Pb4STeSe2 (P4/mmm, tetragonal); HSE06 hybrid DFT; energy of mixing from Pb4STe3 and Pb4SSe3 in the P4/mmm structure: 10.65 meV/atom